Computed values

crystal	system	theory	d_min(Mo-Ir) [Å]	Bader charge on the molybdenum solute [e]	extra boundary-normal displacement of the grains compared with the clean boundary (positive = expansion) [Å]
Mo at the Σ3 (111)[1-10] symmetric tilt grain boundary (coherent twin) in fcc Ir	substituting for Ir, 3.12 solute atoms per nm²	r²SCAN	2.70	1.21	0.01